First-principles data

gas-phase reaction ZrMe(NMe2)3 → Zr(NMe2)3 + Me
functional: a collision-limit estimate on PBE0-D3(BJ)
remark: not checked against measurements
common logarithm of an upper bound on the high-pressure-limit rate constant in s⁻¹ at 200 °C: -14.9
common logarithm of an upper bound on the high-pressure-limit rate constant in s⁻¹ at 300 °C: -9.2
common logarithm of an upper bound on the high-pressure-limit rate constant in s⁻¹ at 400 °C: -5.1

gas-phase reaction Ta(iPr)Cl4 → TaCl4 + iPr
functional: a collision-limit estimate on CCSD(T)//PBE0-D3(BJ)
remark: not checked against measurements
common logarithm of an upper bound on the high-pressure-limit rate constant in s⁻¹ at 200 °C: -3.0
common logarithm of an upper bound on the high-pressure-limit rate constant in s⁻¹ at 300 °C: 0.9
common logarithm of an upper bound on the high-pressure-limit rate constant in s⁻¹ at 400 °C: 3.7

gas-phase reaction BCl → B + Cl
functional: a collision-limit estimate on PBE0-D3(BJ)
remark: not checked against measurements
common logarithm of an upper bound on the high-pressure-limit rate constant in s⁻¹ at 200 °C: -40.7
common logarithm of an upper bound on the high-pressure-limit rate constant in s⁻¹ at 300 °C: -30.9
common logarithm of an upper bound on the high-pressure-limit rate constant in s⁻¹ at 400 °C: -24.0

gas-phase reaction CoCp(CO)(thf) → CoCp(CO) + THF, thf: tetrahydrofuran
functional: a collision-limit estimate on r2SCAN-D4//PBE0-D3(BJ)
remark: not checked against measurements; a ground state's spin is unsure; at the collision or kT/h limit
common logarithm of an upper bound on the high-pressure-limit rate constant in s⁻¹ at 200 °C: 13.0

gas-phase reaction Ru(thd)2(CO)2 → Ru(thd)(CO)2 + thd, thd: 2,2,6,6-tetramethyl-3,5-heptanedionato
functional: a collision-limit estimate on r2SCAN-D4//PBE0-D3(BJ)
remark: not checked against measurements
common logarithm of an upper bound on the high-pressure-limit rate constant in s⁻¹ at 200 °C: -14.1
common logarithm of an upper bound on the high-pressure-limit rate constant in s⁻¹ at 300 °C: -7.7
common logarithm of an upper bound on the high-pressure-limit rate constant in s⁻¹ at 400 °C: -3.2

the gas-phase reaction [InH2Me]2 → 2 InH2Me
functional: a collision-limit estimate on r2SCAN-D4//PBE0-D3(BJ)
remark: not checked against measurements
common logarithm of an upper bound on the high-pressure-limit rate constant in s⁻¹ at 200 °C: 6.9
common logarithm of an upper bound on the high-pressure-limit rate constant in s⁻¹ at 300 °C: 8.9
common logarithm of an upper bound on the high-pressure-limit rate constant in s⁻¹ at 400 °C: 10.3

gas-phase reaction Sn(CF3)Cl3 → SnCl3 + CF3
functional: a collision-limit estimate on PBE0-D3(BJ)
remark: not checked against measurements
common logarithm of an upper bound on the high-pressure-limit rate constant in s⁻¹ at 200 °C: -4.9
common logarithm of an upper bound on the high-pressure-limit rate constant in s⁻¹ at 300 °C: -0.6
common logarithm of an upper bound on the high-pressure-limit rate constant in s⁻¹ at 400 °C: 2.3

gas-phase reaction PdCp(allyl) → Pd(allyl) + Cp
functional: a collision-limit estimate on ωB97M(2)//PBE0-D3(BJ)
remark: not checked against measurements
common logarithm of an upper bound on the high-pressure-limit rate constant in s⁻¹ at 200 °C: -17.8
common logarithm of an upper bound on the high-pressure-limit rate constant in s⁻¹ at 300 °C: -11.1
common logarithm of an upper bound on the high-pressure-limit rate constant in s⁻¹ at 400 °C: -6.4

gas-phase reaction SF6 → SF5 + F
functional: a collision-limit estimate on CCSD(T)//PBE0-D3(BJ)
remark: not checked against measurements
common logarithm of an upper bound on the high-pressure-limit rate constant in s⁻¹ at 200 °C: -29.0
common logarithm of an upper bound on the high-pressure-limit rate constant in s⁻¹ at 300 °C: -20.6
common logarithm of an upper bound on the high-pressure-limit rate constant in s⁻¹ at 400 °C: -14.7

the gas-phase reaction Ru(cod)(CO)3 → Ru(cod)(CO)2 + CO, cod: 1,5-cyclooctadiene
functional: a collision-limit estimate on CCSD(T)//PBE0-D3(BJ)
remark: not checked against measurements
common logarithm of an upper bound on the high-pressure-limit rate constant in s⁻¹ at 200 °C: 3.3
common logarithm of an upper bound on the high-pressure-limit rate constant in s⁻¹ at 300 °C: 5.8
common logarithm of an upper bound on the high-pressure-limit rate constant in s⁻¹ at 400 °C: 7.6

gas-phase reaction GeMe3(SiH3) → GeMe3 + SiH3
functional: a collision-limit estimate on PBE0-D3(BJ)
remark: not checked against measurements
common logarithm of an upper bound on the high-pressure-limit rate constant in s⁻¹ at 200 °C: -14.7
common logarithm of an upper bound on the high-pressure-limit rate constant in s⁻¹ at 300 °C: -8.9
common logarithm of an upper bound on the high-pressure-limit rate constant in s⁻¹ at 400 °C: -4.9

the gas-phase reaction HfCl3(OMe) → HfCl2(OMe) + Cl
functional: a collision-limit estimate on r2SCAN-D4//PBE0-D3(BJ)
remark: not checked against measurements
common logarithm of an upper bound on the high-pressure-limit rate constant in s⁻¹ at 200 °C: -38.3
common logarithm of an upper bound on the high-pressure-limit rate constant in s⁻¹ at 300 °C: -28.5
common logarithm of an upper bound on the high-pressure-limit rate constant in s⁻¹ at 400 °C: -21.6

gas-phase reaction Ru(CO)4(CNMe) → Ru(CO)4 + CNMe, CNMe: methyl isocyanide
functional: a collision-limit estimate on r2SCAN-D4//PBE0-D3(BJ)
remark: not checked against measurements
common logarithm of an upper bound on the high-pressure-limit rate constant in s⁻¹ at 200 °C: -1.1
common logarithm of an upper bound on the high-pressure-limit rate constant in s⁻¹ at 300 °C: 2.3
common logarithm of an upper bound on the high-pressure-limit rate constant in s⁻¹ at 400 °C: 4.6

the gas-phase reaction Ta(NEtMe)5 → Ta(NEtMe)4 + NEtMe
functional: a collision-limit estimate on r2SCAN-D4//PBE0-D3(BJ)
remark: not checked against measurements
common logarithm of an upper bound on the high-pressure-limit rate constant in s⁻¹ at 200 °C: -7.1
common logarithm of an upper bound on the high-pressure-limit rate constant in s⁻¹ at 300 °C: -2.1
common logarithm of an upper bound on the high-pressure-limit rate constant in s⁻¹ at 400 °C: 1.4

the gas-phase reaction Ga(nPr)3 → Ga(nPr)2 + nPr
functional: a collision-limit estimate on ωB97M-V//PBE0-D3(BJ)
remark: not checked against measurements
common logarithm of an upper bound on the high-pressure-limit rate constant in s⁻¹ at 200 °C: -12.2
common logarithm of an upper bound on the high-pressure-limit rate constant in s⁻¹ at 300 °C: -6.3
common logarithm of an upper bound on the high-pressure-limit rate constant in s⁻¹ at 400 °C: -2.2

gas-phase reaction [Al(OSiMe3)3]2 → 2 Al(OSiMe3)3
functional: a collision-limit estimate on r2SCAN-D4//PBE0-D3(BJ)
remark: not checked against measurements
common logarithm of an upper bound on the high-pressure-limit rate constant in s⁻¹ at 200 °C: -10.9
common logarithm of an upper bound on the high-pressure-limit rate constant in s⁻¹ at 300 °C: -5.1
common logarithm of an upper bound on the high-pressure-limit rate constant in s⁻¹ at 400 °C: -1.1

the gas-phase reaction Ru(C2Me2)(CO)4 → Ru(C2Me2)(CO)3 + CO, C2Me2: 2-butyne
functional: a collision-limit estimate on r2SCAN-D4//PBE0-D3(BJ)
remark: not checked against measurements
common logarithm of an upper bound on the high-pressure-limit rate constant in s⁻¹ at 200 °C: 7.8
common logarithm of an upper bound on the high-pressure-limit rate constant in s⁻¹ at 300 °C: 9.6
common logarithm of an upper bound on the high-pressure-limit rate constant in s⁻¹ at 400 °C: 10.8

the gas-phase reaction Fe(C4H6)(CO)3 → Fe(C4H6)(CO)2 + CO, C4H6: butadiene
functional: a collision-limit estimate on CCSD(T)//PBE0-D3(BJ)
remark: not checked against measurements; a ground state's spin is unsure; a large T1 diagnostic
common logarithm of an upper bound on the high-pressure-limit rate constant in s⁻¹ at 200 °C: -2.8
common logarithm of an upper bound on the high-pressure-limit rate constant in s⁻¹ at 300 °C: 1.1
common logarithm of an upper bound on the high-pressure-limit rate constant in s⁻¹ at 400 °C: 3.8

gas-phase reaction SnMe3(nPr) → SnMe3 + nPr
functional: a collision-limit estimate on CCSD(T)//PBE0-D3(BJ)
remark: not checked against measurements
common logarithm of an upper bound on the high-pressure-limit rate constant in s⁻¹ at 200 °C: -11.6
common logarithm of an upper bound on the high-pressure-limit rate constant in s⁻¹ at 300 °C: -6.1
common logarithm of an upper bound on the high-pressure-limit rate constant in s⁻¹ at 400 °C: -2.3

gas-phase reaction HfH → Hf + H
functional: a collision-limit estimate on ωB97M-V//PBE0-D3(BJ)
remark: not checked against measurements; spin-orbit coupling is treated only roughly
common logarithm of an upper bound on the high-pressure-limit rate constant in s⁻¹ at 200 °C: -11.9
common logarithm of an upper bound on the high-pressure-limit rate constant in s⁻¹ at 300 °C: -7.2
common logarithm of an upper bound on the high-pressure-limit rate constant in s⁻¹ at 400 °C: -3.9

gas-phase reaction LaCl2(NMe2) → LaCl2 + NMe2
functional: a collision-limit estimate on PBE0-D3(BJ)
remark: not checked against measurements
common logarithm of an upper bound on the high-pressure-limit rate constant in s⁻¹ at 200 °C: -20.4
common logarithm of an upper bound on the high-pressure-limit rate constant in s⁻¹ at 300 °C: -13.5
common logarithm of an upper bound on the high-pressure-limit rate constant in s⁻¹ at 400 °C: -8.7

gas-phase reaction ZrI2 → ZrI + I
functional: a collision-limit estimate on CCSD(T)//PBE0-D3(BJ)
remark: not checked against measurements; a ground state's spin is unsure; spin-orbit coupling is treated only roughly
common logarithm of an upper bound on the high-pressure-limit rate constant in s⁻¹ at 200 °C: -27.5
common logarithm of an upper bound on the high-pressure-limit rate constant in s⁻¹ at 300 °C: -19.9
common logarithm of an upper bound on the high-pressure-limit rate constant in s⁻¹ at 400 °C: -14.7

gas-phase reaction TeMe(OiPr) → TeMe + OiPr
functional: a collision-limit estimate on ωB97M(2)//PBE0-D3(BJ)
remark: not checked against measurements; spin-orbit coupling is treated only roughly
common logarithm of an upper bound on the high-pressure-limit rate constant in s⁻¹ at 200 °C: -6.4
common logarithm of an upper bound on the high-pressure-limit rate constant in s⁻¹ at 300 °C: -2.0
common logarithm of an upper bound on the high-pressure-limit rate constant in s⁻¹ at 400 °C: 1.0

gas-phase reaction LaCp2(OtBu) → LaCp2 + OtBu
functional: a collision-limit estimate on CCSD(T)//PBE0-D3(BJ)
remark: not checked against measurements; a large T1 diagnostic
common logarithm of an upper bound on the high-pressure-limit rate constant in s⁻¹ at 200 °C: -36.5
common logarithm of an upper bound on the high-pressure-limit rate constant in s⁻¹ at 300 °C: -26.9
common logarithm of an upper bound on the high-pressure-limit rate constant in s⁻¹ at 400 °C: -20.3